r²SCAN run on ZnO (P63mc) at a doping level of 1.2×10²¹ cm⁻³ (2.78% substitution of Zn by Ti), periodic array of neutral dopants, at the undoped r2SCAN lattice (remark: not checked against measurements) finished: average relative lattice constant change expected on relaxing the supercell = 0.368 %, c-axis lattice strain upon cell relaxation = 0.459 %, strain normal to the c axis if the cell were allowed to relax = 0.323 %, linear lattice dilation per unit dopant density = 3.13 Å³, calculated bandgap variation arising from impurity-induced lattice strain alone = -0.018 eV
r²SCAN run on silicon-I, bismuth-vacancy complex (BiSi–VSi), in the lowest form on its migration path (remark: this method missed its lab check) finished: Ω_rel for q = -1 with EF at the valence-band maximum = -1.1 Å³, V_rel (q = -1, EF = CBM) = 1.7 Å³
r²SCAN on r²SCAN+rVV10 geometries run on α-cristobalite SiO2(101) with 4.9 single silanols per nm², Cl atom (bonded to Nb; Cl-Nb 2.26 Å) of intact adsorbed NbCl5, coverage 0.61 per nm² finished: ground-state partial charge on Cl from Bader analysis = -0.43 e, Bader charge of Cl with the core hole (hole charge included) = 0.13 e, number of electrons gained by the adsorbate on core-hole formation from Bader analysis, which overestimates the charge transfer = 0.11
ωB97X-D3(BJ) run on gaseous Ru(chd)(CO)3⁻, doublet, rearranged, anion of: tricarbonyl(1,3-cyclohexadiene)ruthenium finished: Ru-C distance (min.) = 1.864 Å
r²SCAN+rVV10 run on MoO2Cl2 adsorbed on the clean La2O3(0001) surface of the hexagonal phase, coverage 0.83 per nm², intact finished: slab deformation energy = 0.77 eV, deformation energy of the adsorbate = 1.49 eV, adsorbate-slab interaction energy, excluding deformation energies = -4.87 eV, Ec^nl contribution to E_ads = -0.42 eV, zero-point energy change upon adsorption (ΔZPE) = 0.03 eV, highest-frequency harmonic mode of the adsorbate = 937 cm^-1
rev-vdW-DF2 run on the reaction PF* → F* + P* on Mo/N-terminated β-Mo2N(001) (remark: the saddle is mainly another motion than the bond's breaking) finished: r(F···P) of the scissile bond in the transition structure = 1.75 Å, abs(ν_imag) at the TS, rigid slab = 128 cm^-1, net adsorbate charge at the transition state from Bader analysis = -0.80 e, zero-point vibrational energy correction to the forward reaction barrier = -0.02 eV
PBEsol ΔSCF on HSE06 geometries run on ZrO2/SiO2 (IL)/Si(001), O atom (bonded to 3 Zr at 2.04 to 2.18 Å; 1.3 Å into the amorphous ZrO2 from the SiO2/ZrO2 interface nearest the channel's lower face) in a stack (remark: atoms' shifts narrowly missed their lab check; one small model of the interface; a final state kept from drawing electrons into an empty level; includes this model's interface dipole) finished: ΔBE(O 1s) vs. the interior mean of the a-SiO2 on the channel's top surface = -1.49 eV, O 1s core-level shift in the initial-state approximation, relative to the average for atoms inside the amorphous SiO2 covering the top face of the channel = -0.15 eV, final-state term of ΔBE(O 1s) vs. avg. BE inside a-SiO2 on the channel's top side = -1.34 eV
rev-vdW-DF2//r²SCAN+rVV10 run on Cu2O(100) with 5.6×10¹⁴ cm⁻² bridging OH (copper native oxide model), reaction O-H* + Hf(NMe2)4 → O-Hf(NMe2)3* + HNMe2 (Hf(NMe2)4 = tetrakis(dimethylamido)hafnium) at a full inhibitor layer of bis(dimethylamino)dimethylsilane (bound by SiMe2(NMe2)2 + H* → SiC4H12N* + C2H7N; 1.4 per nm²), less one molecule per cell,, 1.43 nm² cell (remark: not checked against measurements; the separated products may be too high) finished: reaction energy from the separated reactants to the separated products = -1.58 eV
r²SCAN run on Σ19 (532)[-111] symmetric tilt grain boundary in fcc Cu (remark: this method missed its lab check) finished: grain boundary energy = 0.943 J/m2, V_exc per unit area = 0.23 Å
a collision-limit estimate on r²SCAN-D4//PBE0-D3(BJ) with Lindemann falloff run on gas-phase reaction Ta((CH3)3CN)(N(CH3)2)3 → Ta(N(CH3)2)3 + (CH3)3CN (remark: not checked against measurements; a species has a lower, rearranged form; the products need a change of spin) finished: log10(k_max / s⁻¹) at 300 °C in 100 Pa N2, with k_max an upper bound on the rate constant = -32.7
harmonic transition-state theory on r²SCAN+rVV10//rev-vdW-DF2 run on the reaction Pt(CH3)(CO)2* → Pt(CH3)(CO)* + CO* on Si-terminated PtSi(011) (axes b < a < c) (remark: the same calculation in rev-vdW-DF2 missed its lab check on barriers) finished: log10 of the forward rate coefficient in s⁻¹ at 200 °C = 10.7, log10 of the forward rate coefficient in s⁻¹ at 300 °C = 11.2, log10 of the forward rate coefficient in s⁻¹ at 400 °C = 11.5
r²SCAN run on α-Al2O3 [R-3c], Zr on Al's site next to interstitial H, charge -1, C3 symmetry, local vibrational mode: the 2nd highest of 2, 2-fold degenerate finished: proportion of the vibrational mode's kinetic energy localised on the hydrogen of the defect = 0.93
HSE06 run on 4H-SiC [P63mc], As on Si's site next to a vacancy of C, on the hexagonal site of C and the hexagonal site of Si, net spin 1 μB at charge +2 and 0 μB at charge +1 (remark: such energies were too low in their lab check) finished: vertical PL energy, conduction band electron captured by the defect at q = +2 = 1.84 eV, optical ionization energy (vertical) for electron detrapping from charge +1 = 2.73 eV, vertical emission energy for radiative capture of a hole by the defect in charge state +1 = 0.41 eV, vertical photoionization energy for hole emission from charge state +2 = 1.30 eV
r²SCAN+rVV10 run on slab model of the monoclinic HfO2 (011) surface (P21/c, free-standing, 3 cation layers), bare (remark: not checked against measurements) finished: surface energy γ (mean of both faces) = 2.09 J/m2, energy with respect to the bulk monoclinic (P21/c) phase = 1622.4 meV per cation, vacuum-level difference ΔE_vac between the two sides (absolute value) = 0.65 eV
a mean-field microkinetic model on optB88-vdW//rev-vdW-DF2 (worse than guessing on published processes) run on AB-type thermal ALD cycle for Mo on Mo(110) (A = Mo((CH3)3CN)2Cl2, B = N2O), doses: 10 Pa for 2 s then 100 Pa for 10 s, with 5 s purges (remark: this model missed its lab check; the model has no sink for the precursor's carbon, so any that stays limits growth; saturation is unsure, as dense layers rebuild the surface; no growth of Mo, with solid MoO2 favoured; that may be false, as this functional puts deposition too far uphill) finished: net Mo growth per cycle at 100 °C = 0.00 atoms/nm², net Mo growth per cycle at 200 °C = 0.00 atoms/nm², net Mo growth per cycle at 300 °C = 0.00 atoms/nm², net Mo growth per cycle at 400 °C = 0.00 atoms/nm²
LAK on r²SCAN geometries run on amorphous In-Ga-Zn oxide (In:Ga:Zn = 3:1:1), In atom (neighbours O at 2.04, 2.07, 2.12 and 2.14 Å; nearest metal In at 3.26 Å; 2.08 Å from the defect) with the most spin in its sphere at an O vacancy (charge +1; the missing O was bonded to 3 In; nearest metals In at 2.1 Å, In at 2.1 Å, In at 2.1 Å, Ga at 3.5 Å and In at 3.8 Å) (remark: a learned potential made the glass; this form is never the stable one in HSE06) finished: site-projected s spin magnetisation (PAW sphere) = 0.039 electrons, p-projected spin density integrated over the atomic PAW sphere = 0.038 electrons, d-projected spin population within the atomic PAW sphere = 0.012 electrons
r²SCAN run on amorphous Ga-Zn oxide (Ga:Zn = 2:1), O atom (bonded to 2 Ga and 1 Zn; 2.98 Å from the defect) at an O vacancy (charge 0; the missing O was bonded to 3 Ga; nearest metals Ga at 1.4 Å, Ga at 1.6 Å, Ga at 2.3 Å, Ga at 3.4 Å and Zn at 3.4 Å) (remark: not checked against measurements; a learned potential made the glass; with the core hole its sign may differ) finished: ΔEB(O 1s, initial state) with respect to the pristine-film O average = -0.78 eV, initial-state chemical shift of the O 1s XPS binding energy from the same atom's defect-free value = -0.26 eV
r²SCAN run on amorphous In-Zn oxide (In:Zn = 5:1), In atom (bonded to 6 O; 2.91 Å from the defect) at interstitial H (charge -1; as a hydroxyl; nearest metals Zn at 2.5 Å, In at 2.6 Å, In at 2.8 Å, In at 2.9 Å and In at 2.9 Å) (remark: not checked against measurements; a learned potential made the glass; it may ionize in a larger cell; metals trap two of the electrons, and in HSE06 such forms are almost never as stable as charge +1; includes a lasting rearrangement of the glass; without the cell's charged background, about 0.2 eV higher per unit of positive charge; with the core hole its sign may differ) finished: ΔEB(In 1s, initial state) with respect to the pristine-film In average = -0.09 eV, initial-state chemical shift of the In 1s XPS binding energy from the same atom's defect-free value = 0.09 eV
r²SCAN-D4//ωB97X-D3(BJ) run on gas-phase dissociative electron attachment e⁻ + Ti(OEt)3 → Ti(OEt)2⁻ + OEt (remark: not checked against measurements; a structure keeps a stray imaginary mode) finished: thermodynamic threshold energy at 0 K = 4.19 eV
ωB97X-D3(BJ) run on gaseous NbI2⁺, triplet, cation of: niobium diiodide finished: centre-to-ligand Nb–I distance = 2.509 Å, θ_I-Nb-I = 114 °
ωB97M-V//ωB97X-D3(BJ) run on gas-phase dissociative electron attachment e⁻ + FeCp(NH2) → FeCp⁻ + NH2 (remark: not checked against measurements) finished: thermodynamic threshold energy at 0 K = 2.91 eV
r²SCAN ΔSCF on r²SCAN+rVV10 geometries run on bare rutile TiO2(110), surface Ti atom (bonded to 5 O, and to Cl of the adsorbate; 1.4 Å below the adsorbate-free surface's top heavy atom; one of 2 alike) beside the adsorbed product of the step MoO2Cl2 → MoO2Cl* + Cl*, coverage 0.87 per nm² (remark: its lab check passed, but had no case like this; the product may have lower forms; less sure, as electrons probably drifted into a level that the hole pulls down; less sure for a transition metal in a compound) finished: Ti 2p3/2 CLS relative to the substrate component = 0.09 eV, core-hole screening contribution to the Ti 2p3/2 BE shift relative to the substrate signal = 0.00 eV
r²SCAN ΔSCF run on a-InGaZnO4 obtained at a quenching rate of 270 K ps⁻¹, In atom (neighbours O at 2.02, 2.12, 2.18, 2.27, 2.28 and 2.30 Å; nearest metal In at 3.00 Å), defect-free, quenched sample 3 (remark: not checked against measurements; a learned potential made the glass) finished: In 3d core-level shift (CLS) from the mean In binding energy in the pristine film = -0.25 eV
rev-vdW-DF2 run on Ti(C2H4)Cl3 on Al-terminated γ-TiAl(110) finished: d(Ti_ads–Al_surf), shortest = 2.71 Å, d_min(Ti_ads-Ti_surf) = 2.74 Å, d(C_ads–Al_surf), shortest = 2.06 Å, d(Cl_ads–Al_surf), shortest = 2.33 Å, intra-adsorbate Ti–C bond length = 2.38 Å, r(C–C) within the adsorbate = 1.53 Å
one-shot HSE06 on r²SCAN+rVV10 orbitals and geometries run on substrate-free ZrO2 film with a thickness of 6 cation layers, cut parallel to the (010) plane of the polar Pca21 crystal, polar axis c, with 2 × (O replaced by 2 F) on each face per 27 Å² cell (remark: not checked against measurements; it may have no barrier to the lower form; only metastable; the k-mesh can miss a band edge) finished: ionization energy of the surface with the higher vacuum level = 10.40 eV, ionisation energy on the lower-vacuum-level side = 8.59 eV, electron affinity (EA) at the higher-vacuum-level face = 4.86 eV, EEA on the low-vacuum-level side of the slab = 3.05 eV, calculated electronic band gap (counting any surface states) = 5.54 eV
ωB97M-V//ωB97X-D3(BJ) run on gaseous ReO2Cl, name: chlorodioxorhenium finished: Re(5d) character of the hole left by vertical ionisation = 65 %, Re(6s) character of the hole left by vertical ionisation = 25 %, O(2p) character of the hole left by vertical ionisation = 9 %, RMS radius of the orbital vacated by vertical ionization = 1.3 Å
optB88-vdW//rev-vdW-DF2 run on elementary step CH3CO* + * → CH3* + CO* on W(110) (remark: the same calculation in rev-vdW-DF2 missed its lab check) finished: barrier height from the adsorbed reactant to the transition state = 1.51 eV
r²SCAN+rVV10 run on shorted ferroelectric capacitor with P4mm PbTiO3(001) meeting the terminal Rh plane of RhAl(001) at both interfaces, 17 cation planes thick, ending in PbO, CsCl-type RhAl strained to fit the film, abrupt single-domain model (remark: not checked against measurements; the electrode is strained by up to 7.8%) finished: out-of-plane zero-field polarization of the structure at the film center = 89.3 μC cm⁻², dielectric displacement at the film centre = 88.8 μC cm⁻², out-of-plane strain εzz in the middle of the film (vs. bulk at the same in-plane lattice constants) = -0.3 %
r²SCAN+rVV10 run on HNMe2 adsorbed on bare Ir(111), coverage 0.98 per nm², intact finished: length of the shortest adsorbate-to-surface N-Ir bond = 2.18 Å, largest Δr(C–N) upon adsorption = 0.026 Å
TASK run on V_O near the a-HfO2/a-InGaZn4O7 interface, 0.6 Å into the amorphous InGaZn4O7 from interface 1 (remark: one site in one model; a metastable level in HSE06; the glass itself may hold the carrier; the same calculation in HSE06 missed its lab check) finished: E(+1/0) − EV, with EV of amorphous InGaZn4O7 = 1.59 eV
r²SCAN+rVV10 run on bare Co(0001), reaction Ru(tmm)(CO)3 → C7H5O3Ru* + H* (by C-H scission; Ru(tmm)(CO)3 = tricarbonyl(trimethylenemethane)ruthenium) at a full inhibitor layer of acetylacetone (enol) (bound by Hacac → C5H7O2* + ½ H2; 2.7 per nm²), 1.47 nm² cell (remark: an unconfirmed saddle; the inhibitors move aside, over an unknown barrier) finished: Bader charge of the reacting C atom at the transition state = -0.45 e, Bader charge of the reacting H atom at the transition state = -0.11 e
optB88-vdW//rev-vdW-DF2 run on reaction Ru(acac)3* + H* → Ru(acac)2* + Hacac* on Ru(10-15), Hacac: acetylacetone (enol), acac: acetylacetonate (remark: this method puts whole depositions too far uphill) finished: reaction energy with each species adsorbed separately = -0.81 eV